Calculated properties

According to GGA-PBEsol, Zn4NiAu in P4/mmm has an electronic DOS in a window of about ±0.2 eV centered on the Fermi energy of 0.299 states/eV per atom, a C11 of 133.2 GPa, a C12 of 145.9 GPa, a C13 of 118.9 GPa, a C33 of 167.9 GPa and a C44 of 71.45 GPa.